Relaxed structures from a DFT study of C on S's site next to C on S's site in WS2 (P63/mmc); 2H polytype, at the measured lattice

They can include metastable forms, forms that only their symmetry keeps from distorting, and reference structures, such as a clean host or a free molecule. Many lattices were held, and may come from another functional. Learned potentials proposed many of the starting structures, and made any amorphous part.

A supercell with the defect (2 C, 46 S and 24 W atoms), relaxed in r2SCAN:
72
Lattice="-9.459 5.4612 0 -9.459 -5.4612 0 3.153 0 12.323" pbc="T T T"
S -7.878 -4.552 1.515
S -12.608 -1.824 1.518
S -9.454 -1.824 1.518
S -6.301 -1.822 1.517
S -3.143 -1.82 1.516
S -14.183 0.908 1.517
S -11.031 0.908 1.517
S -7.878 0.907 1.516
S -4.724 0.908 1.516
S -1.572 0.904 1.517
S -9.459 3.64 1.514
S -6.3 3.639 1.514
W -9.453 -3.647 3.082
W -6.301 -3.646 3.081
W -14.184 -0.915 3.082
W -11.03 -0.915 3.081
W -7.877 -0.915 3.081
W -4.723 -0.915 3.08
W -1.569 -0.915 3.086
W -12.606 1.817 3.081
W -9.453 1.818 3.081
W -6.301 1.816 3.08
W -3.147 1.815 3.082
W -7.878 4.546 3.076
S -7.877 -4.56 4.646
S -12.608 -1.824 4.646
S -9.455 -1.825 4.645
S -6.301 -1.825 4.645
S -3.149 -1.824 4.647
S -14.184 0.906 4.645
S -11.03 0.906 4.644
S -7.878 0.907 4.645
S -4.726 0.906 4.645
S -1.571 0.907 4.648
S -9.449 3.638 4.648
S -6.306 3.639 4.646
S -9.466 -3.652 7.677
S -6.3 -3.653 7.677
S -14.196 -0.898 7.676
S -11.035 -0.91 7.678
S -7.882 -0.926 7.69
S -4.73 -0.911 7.678
S -1.569 -0.899 7.676
S -12.595 1.828 7.687
S -9.446 1.824 7.674
S -6.318 1.824 7.674
S -3.17 1.829 7.687
C -7.883 4.557 8.357
W -7.884 -4.537 9.243
W -12.616 -1.798 9.242
W -9.475 -1.829 9.242
W -6.291 -1.83 9.242
W -3.151 -1.799 9.242
W -14.173 0.922 9.243
W -11.016 0.906 9.242
W -7.883 0.905 9.241
W -4.75 0.906 9.242
W -1.595 0.922 9.243
W -9.464 3.643 9.241
W -6.303 3.644 9.241
C -7.883 4.558 10.126
S -9.466 -3.651 10.808
S -6.3 -3.652 10.808
S -14.197 -0.898 10.809
S -11.034 -0.909 10.806
S -7.882 -0.925 10.794
S -4.73 -0.91 10.806
S -1.568 -0.899 10.809
S -12.594 1.829 10.797
S -9.445 1.824 10.808
S -6.319 1.825 10.808
S -3.171 1.829 10.797

A supercell with the defect (2 C, 46 S and 24 W atoms), relaxed in HSE06:
72
Lattice="-9.459 5.4612 0 -9.459 -5.4612 0 3.153 0 12.323" pbc="T T T"
S -7.878 -4.553 1.526
S -12.608 -1.824 1.53
S -9.454 -1.824 1.529
S -6.301 -1.823 1.529
S -3.144 -1.821 1.528
S -14.183 0.908 1.529
S -11.031 0.908 1.529
S -7.878 0.907 1.528
S -4.724 0.907 1.528
S -1.572 0.904 1.529
S -9.459 3.64 1.526
S -6.3 3.638 1.526
W -9.453 -3.647 3.082
W -6.301 -3.646 3.08
W -14.184 -0.915 3.082
W -11.03 -0.915 3.081
W -7.877 -0.915 3.081
W -4.723 -0.915 3.08
W -1.57 -0.914 3.086
W -12.606 1.817 3.081
W -9.453 1.818 3.081
W -6.301 1.816 3.08
W -3.147 1.815 3.082
W -7.877 4.546 3.076
S -7.877 -4.559 4.634
S -12.608 -1.824 4.634
S -9.455 -1.825 4.633
S -6.301 -1.825 4.632
S -3.149 -1.824 4.635
S -14.184 0.906 4.633
S -11.03 0.906 4.632
S -7.877 0.907 4.633
S -4.726 0.906 4.633
S -1.571 0.907 4.636
S -9.449 3.638 4.635
S -6.305 3.638 4.633
S -9.468 -3.651 7.689
S -6.297 -3.651 7.69
S -14.194 -0.897 7.689
S -11.035 -0.911 7.69
S -7.882 -0.927 7.702
S -4.73 -0.911 7.69
S -1.571 -0.898 7.689
S -12.593 1.829 7.699
S -9.447 1.821 7.687
S -6.318 1.822 7.687
S -3.172 1.83 7.699
C -7.883 4.557 8.362
W -7.884 -4.541 9.242
W -12.616 -1.798 9.242
W -9.475 -1.829 9.242
W -6.291 -1.83 9.242
W -3.151 -1.798 9.242
W -14.171 0.922 9.243
W -11.016 0.905 9.242
W -7.883 0.904 9.241
W -4.751 0.905 9.242
W -1.597 0.923 9.242
W -9.46 3.644 9.241
W -6.308 3.646 9.242
C -7.883 4.558 10.122
S -6.298 -3.651 10.795
S -9.468 -3.65 10.795
S -14.195 -0.897 10.796
S -11.035 -0.91 10.794
S -7.882 -0.926 10.782
S -4.73 -0.91 10.794
S -1.57 -0.897 10.796
S -12.592 1.83 10.785
S -9.446 1.822 10.796
S -6.319 1.822 10.796
S -3.172 1.83 10.785

A supercell with the defect (2 C, 46 S and 24 W atoms), relaxed in PBEsol:
72
Lattice="-9.459 5.4612 0 -9.459 -5.4612 0 3.153 0 12.323" pbc="T T T"
S -7.878 -4.554 1.513
S -12.607 -1.826 1.517
S -9.453 -1.825 1.517
S -6.3 -1.823 1.516
S -3.144 -1.823 1.518
S -14.181 0.906 1.516
S -11.03 0.907 1.517
S -7.877 0.905 1.515
S -4.721 0.905 1.516
S -1.571 0.904 1.519
S -9.458 3.637 1.515
S -6.299 3.637 1.512
W -9.452 -3.648 3.082
W -6.3 -3.648 3.079
W -14.183 -0.917 3.081
W -11.029 -0.917 3.081
W -7.876 -0.917 3.082
W -4.722 -0.917 3.082
W -1.569 -0.917 3.087
W -12.606 1.815 3.082
W -9.451 1.815 3.081
W -6.299 1.814 3.079
W -3.146 1.813 3.084
W -7.876 4.544 3.075
S -7.876 -4.561 4.645
S -12.607 -1.825 4.647
S -9.454 -1.827 4.646
S -6.301 -1.827 4.645
S -3.148 -1.826 4.649
S -14.184 0.904 4.646
S -11.028 0.904 4.646
S -7.876 0.905 4.645
S -4.726 0.904 4.647
S -9.448 3.635 4.647
S -6.303 3.636 4.644
S -1.57 0.905 4.65
S -9.469 -3.647 7.676
S -6.299 -3.648 7.676
S -14.193 -0.897 7.675
S -11.036 -0.908 7.676
S -7.883 -0.924 7.69
S -4.731 -0.909 7.676
S -1.574 -0.897 7.675
S -12.596 1.83 7.687
S -9.449 1.823 7.674
S -6.317 1.823 7.674
S -3.17 1.831 7.687
C -7.884 4.559 8.364
W -7.886 -4.528 9.242
W -12.615 -1.796 9.242
W -9.478 -1.826 9.242
W -6.291 -1.827 9.242
W -3.154 -1.797 9.242
W -14.175 0.923 9.243
W -11.017 0.907 9.241
W -7.884 0.907 9.241
W -4.751 0.907 9.241
W -1.595 0.924 9.242
W -9.472 3.641 9.241
W -6.297 3.642 9.241
C -7.884 4.56 10.119
S -9.468 -3.646 10.809
S -6.299 -3.647 10.808
S -14.193 -0.896 10.809
S -11.035 -0.907 10.808
S -7.883 -0.922 10.794
S -4.731 -0.907 10.808
S -1.574 -0.897 10.809
S -12.595 1.83 10.797
S -9.448 1.823 10.809
S -6.318 1.824 10.808
S -3.171 1.831 10.798

A supercell with the defect (2 C, 46 S and 24 W atoms), relaxed in RPBE:
72
Lattice="-9.459 5.4612 0 -9.459 -5.4612 0 3.153 0 12.323" pbc="T T T"
S -7.878 -4.555 1.498
S -12.608 -1.826 1.501
S -9.454 -1.826 1.501
S -6.301 -1.825 1.5
S -3.142 -1.822 1.497
S -14.183 0.905 1.501
S -11.03 0.906 1.5
S -7.878 0.905 1.499
S -4.724 0.906 1.499
S -1.571 0.901 1.498
S -9.459 3.638 1.496
S -6.301 3.637 1.498
W -9.453 -3.65 3.082
W -6.302 -3.649 3.081
W -14.184 -0.918 3.083
W -11.03 -0.917 3.081
W -7.877 -0.917 3.082
W -4.722 -0.917 3.079
W -1.569 -0.917 3.085
W -12.606 1.815 3.08
W -9.452 1.816 3.081
W -6.301 1.814 3.08
W -3.146 1.812 3.081
W -7.878 4.544 3.077
S -7.878 -4.563 4.665
S -12.608 -1.826 4.663
S -9.455 -1.828 4.662
S -6.3 -1.827 4.661
S -3.148 -1.826 4.663
S -14.184 0.904 4.663
S -11.029 0.904 4.661
S -7.878 0.905 4.662
S -4.726 0.904 4.662
S -1.571 0.904 4.665
S -9.448 3.637 4.666
S -6.306 3.637 4.665
S -6.298 -3.65 7.659
S -9.468 -3.649 7.659
S -14.196 -0.896 7.658
S -11.035 -0.908 7.66
S -7.882 -0.924 7.673
S -4.73 -0.909 7.661
S -1.57 -0.896 7.658
S -12.594 1.831 7.67
S -9.446 1.825 7.657
S -6.319 1.825 7.657
S -3.171 1.831 7.67
C -7.884 4.56 8.342
W -7.885 -4.53 9.243
W -12.617 -1.796 9.242
W -9.476 -1.826 9.242
W -6.291 -1.827 9.242
W -3.151 -1.796 9.242
W -14.172 0.924 9.243
W -11.016 0.908 9.242
W -7.884 0.906 9.241
W -4.751 0.908 9.242
W -1.596 0.925 9.242
W -9.468 3.643 9.241
W -6.3 3.644 9.241
C -7.884 4.561 10.141
S -9.467 -3.648 10.826
S -6.299 -3.649 10.825
S -14.196 -0.895 10.826
S -11.035 -0.907 10.824
S -7.882 -0.923 10.811
S -4.73 -0.907 10.824
S -1.57 -0.896 10.826
S -12.594 1.831 10.814
S -9.446 1.825 10.826
S -6.319 1.826 10.826
S -3.171 1.832 10.815
